Simulation summary

Calculations on Ge$_{2}$Te (P2$_{1}$/m) with rVV10 yield a compression modulus of 36 GPa.

With hybrid DFT (HSE06), we obtain for SrCaPdNiAs$_{4}$ (P1) (remark: doubtful: it includes the strain energy of another functional's geometry) a formation energy from the elements of -0.80 eV/atom.

With hybrid DFT (HSE06), we obtain for the (110) facet of intermetallic Ba$_{5}$AgZn$_{4}$ (P4/mmm) (5.7 Å slab) a WF of 2.37 eV.

With hybrid DFT (HSE06), we obtain for the (001) facet of magnesium palladium arsenide MgPd$_{2}$As (Pnma) (14.0 Å slab) a WF of 4.57 eV.

With MEAM (force field), we obtain for the (001) facet of intermetallic CoPt$_{2}$ (I4$_{1}$/amd) (17.2 Å slab) an E$_{surf}$ of 2.26 J/m2.

With hybrid DFT (HSE06), we obtain for La$_{3}$SO$_{3}$ (R$\bar{3}$) a calculated largest E$_{g}$ near the Fermi energy of 3.073 eV and a calculated occupied-unoccupied gap of 0.883 eV.

Calculations on Bi4Sb2Se4Te5 (Cm) with SevenNet-0+D3(BJ) (machine-learned potential) yield a compression modulus of 38 GPa.

Calculations on the point defect Sb$_\text{In}$ in ZB indium phosphide (1 out of 16) with DFT (r2SCAN) yield a lattice parameter a of 5.937 Å, a doped-site bond distance d$_{avg}$, averaged over the 4 nearest neighbours of 2.709 Å and a relative change in mean atomic volume of 1.528 %.

Calculations on the neutral point defect V$_\text{Ca}$ in calcium copper germanide Ca$_{2}$Cu$_{3}$Ge (P6$_{3}$/mmc) (36-atom simulation cell, with respect to the elemental phases) with DFT (r2SCAN) yield an energy of formation of 1.03 eV.

Calculations on the (101) facet of intermetallic Y$_{5}$Sn$_{3}$ (I4/mcm) (13.5 Å slab) with DFT (LDA) yield a WF of 3.59 eV.

With SOGGA11, we obtain for CaTaAs2 (R-3m) an electronic DOS in a window of about ±0.4 eV centered on the Fermi energy of 0.447 states/eV per atom.

With HISS+SOC, we obtain for the (100) facet of scandium arsenide Sc$_{2}$As (P4/nmm) (11.8 Å slab) a calculated VBM–CBM gap of 0.00 eV.

Calculations on the point defect Si$_\text{C}$ in Yb$_{2}$CN$_{2}$O$_{2}$ (P$\bar{3}$m1) (1 out of 4) with hybrid DFT (HSE06) yield an electronic DOS in a window of about ±0.4 eV centered on the Fermi energy of 0.728 states/eV per atom.

With MVS, we obtain for the (110) facet of scandium titanium arsenide Sc$_{2}$TiAs$_{3}$ (I4/mmm) (10.6 Å slab) a WF of 4.05 eV.

With SevenNet-l3i5 (machine-learned potential), we obtain for the neutral point defect V$_\text{C}$ in yttrium nickel borocarbide (I4/mmm) (30-atom simulation cell, with respect to the elemental phases) an energy of formation of 0.98 eV.

With DFT (PBEsol), we obtain for Ta2RhNi8 (P-1) (remark: doubtful: the average over energy may be far from the value at the Fermi level itself, and can even change the other way) an electronic DOS in a window of about ±0.4 eV centered on the Fermi energy of 1.027 states/eV per atom.

Calculations on the (10-11) surface of Mo6Ni7 (R-3m) (4.0 Å film) with r2SCAN+rVV10 yield a calculated VBM–CBM gap of 0.00 eV.

Calculations on a thin (10$\bar{1}$0)-oriented layer of silver chromium oxide Ag$_{2}$CrO$_{2}$ (with a thickness of about 10 Å) with hybrid DFT (HSE06) yield a magnetic moment of 0.56 μB/atom.

Calculations on RbKMg$_{6}$Cd$_{2}$P$_{6}$ (Fmm2) with DFT (PBEsol) yield a formation energy from the elements of -0.52 eV/atom.

Calculations on intermetallic RuSn$_{2}$ (I4/mcm) with hybrid DFT (HSE06) yield an electronic DOS in a window of about ±0.4 eV centered on the Fermi energy of 0.460 states/eV per atom.

Calculations on the neutral point defect V$_\text{Te}$ in hafnium telluride Hf$_{3}$Te (P1) (supercell of 32 atoms) with HSE12s yield an electronic DOS in a window of about ±0.4 eV centered on the Fermi energy of 0.548 states/eV per atom.

Calculations on BaPtPdAl2 (Cmme) with MACE-MPA-0 (machine-learned potential) yield a compression modulus of 71 GPa.

Calculations on the neutral point defect V$_\text{Cu}$ (site 1 of 3) in intermetallic La$_{4}$Cu$_{3}$Bi$_{8}$ (P$\bar{4}$m2) (supercell of 30 atoms) with N12 yield an electronic DOS in a window of about ±0.4 eV centered on the Fermi energy of 0.509 states/eV per atom.

Calculations on the (100) facet of potassium sodium phosphide KNa$_{2}$P (Pmmn) (14.7 Å slab) with DFT (LDA) yield a conduction band minimum below the vacuum level of 3.24 eV.